We ran GGA-PBEsol on the neutral C vacancy (VC) (next to 3 Hf and 3 Sc) in trigonal Sc₃HfC₂S₂ (space group P3m1) (32-atom supercell) and found that its density of states within about 0.4 eV of the Fermi level is 0.297 states/eV per atom. When Ge incorporated on the Si sublattice (GeSi) in hexagonal Zr₃C₂Si (space group P6₃/mmc) (on 1 of 8 sublattice sites) is calculated with r2SCAN+SOC, the density of states within about 0.4 eV of the Fermi level is 0.279 states/eV per atom. We ran HSE on Bi3Sb3Te8 (space group C2/m) and found that its density of states within about 0.4 eV of the Fermi level is 0.338 states/eV per atom and its energy of mixing from Bi3Te4 and Sb3Te4 in the Cmmm structure is -4.142 meV/atom. When Pd incorporated on the Cu sublattice (PdCu) in tetragonal NbMo₄Pt₂Cu (space group P4̄m2) (on 1 of 4 sublattice sites) is calculated with r2SCAN+rVV10, the density of states within about 0.4 eV of the Fermi level is 0.751 states/eV per atom. We ran GGA-PBEsol on Y incorporated on the Ti sublattice (YTi) (8-fold site) in D88 Ti₅Si₃ (on 1 of 20 sublattice sites) and found that its density of states within about 0.4 eV of the Fermi level is 0.735 states/eV per atom. We ran SOGGA on In incorporated on the Au sublattice (InAu) (next to 10 Au and 2 Sn) in zeta′-Au₅Sn (on 1 of 20 sublattice sites) (remark: doubtful) and found that its density of states within about 0.4 eV of the Fermi level is 0.256 states/eV per atom. When tetragonal La₂Au₃Ga₅ (space group P4̄m2) is calculated with GGA-PBEsol, the density of states within about 0.4 eV of the Fermi level is 0.451 states/eV per atom. When Mn substituting for Mo (site 2 of 3) in TiMo3Ga2C2 (space group P3m1) (1 in 12) is calculated with HISS, the density of states within about 0.4 eV of the Fermi level is 0.285 states/eV per atom, the spin polarisation near the Fermi level is -11.00 %, the net spin moment of the cell is 3.505 μB and the largest spin moment on one atom is 3.833 μB. When Fe incorporated on the Ru sublattice (FeRu) in cubic TaRuCoZn (space group F4̄3m) (on 1 of 8 sublattice sites) is calculated with LDA, the density of states within about 0.4 eV of the Fermi level is 0.331 states/eV per atom. We ran optB86b-vdW on Sb incorporated on the Nb sublattice (SbNb) in hexagonal Ta₂NbMoSe₈ (space group P6̄m2) (on 1 of 4 sublattice sites) (remark: doubtful: the cells may differ in a second way, such as a distortion that only some of them made, so their differences needn't come from the stated change) and found that its density of states within about 0.4 eV of the Fermi level is 0.493 states/eV per atom. We ran LDA on tetragonal VNbMo₂O₁₀ (space group P4mm) and found that its density of states within about 0.4 eV of the Fermi level is 0.299 states/eV per atom, its spin polarisation near the Fermi level is -0.83 % and its largest spin moment on one atom is 0.443 μB. We ran GGA-PBEsol on the neutral Ga vacancy (VGa) (9-fold site) in tetragonal SrRhGa₆ (space group P4/mmm) (32-atom supercell) and found that its density of states within about 0.4 eV of the Fermi level is 0.381 states/eV per atom. We ran BEEF-vdW on Ru incorporated on the Rh sublattice (RuRh) (next to 10 Co and 2 Rh) in monoclinic Rh₃Co₇ (space group Cm) (on 1 of 9 sublattice sites) and found that its density of states within about 0.4 eV of the Fermi level is 1.167 states/eV per atom, its spin polarisation near the Fermi level is -27.83 %, its net spin moment of the cell is 41.21 μB and its largest spin moment on one atom is 1.833 μB. We ran optB88-vdW on Ir substituting for In in rock-salt InP (space group Fm-3m) (12.5% Ir) and found that its density of states within about 0.4 eV of the Fermi level is 0.600 states/eV per atom. We ran GGA-PBEsol on Ag4SnSe5 (space group I4/m) and found that its density of states within about 0.4 eV of the Fermi level is 0.478 states/eV per atom. We ran r²SCAN on Ta incorporated on the Hf sublattice (TaHf) in tetragonal MgHfZrZn (space group P4mm) (on 1 of 8 sublattice sites) and found that its density of states within about 0.4 eV of the Fermi level is 0.677 states/eV per atom. When a neutral Rh-on-La antisite (RhLa) (9-fold site) in tetragonal La₈RhGe₅ (space group I4̄) (28-atom supercell) is calculated with HSE, the density of states within about 0.4 eV of the Fermi level is 0.428 states/eV per atom. We ran LDA on the neutral N interstitial (Nᵢ) in tetragonal Nb₄AlB (space group P4/mcc) (24-atom supercell) and found that its density of states within about 0.4 eV of the Fermi level is 0.536 states/eV per atom. When the neutral Y vacancy (VY) (next to 3 S and 3 Te) in triclinic Y₃Te₂S₂ (space group P1̄) (35-atom supercell) is calculated with LDA, the density of states within about 0.4 eV of the Fermi level is 0.188 states/eV per atom. When Au incorporated on the Ga sublattice (AuGa) in tetragonal CaZn₂GaSi (space group I4̄m2) (on 1 of 5 sublattice sites) is calculated with GGA-PBEsol, the density of states within about 0.4 eV of the Fermi level is 0.273 states/eV per atom. When Pb incorporated on the Al sublattice (PbAl) (next to 10 Al, 1 Mo and 1 Ta) in triclinic TaMoCo₃Al₇ (space group P1) (on 1 of 21 sublattice sites) is calculated with MS-PBEl, the density of states within about 0.4 eV of the Fermi level is 0.660 states/eV per atom. We ran r²SCAN on orthorhombic HfZr₂TiSi₈ (space group Amm2) and found that its density of states within about 0.4 eV of the Fermi level is 0.256 states/eV per atom. We ran vdW-DF2 on Zr incorporated on the Nb sublattice (ZrNb) (7-fold site) in orthorhombic Nb₂B₃ (space group Cmcm) (12.5% Zr substitution) and found that its density of states within about 0.4 eV of the Fermi level is 0.292 states/eV per atom. We ran LDA on tetragonal Ti₄AuGa₃ (space group P4/mmm) and found that its density of states within about 0.4 eV of the Fermi level is 0.833 states/eV per atom.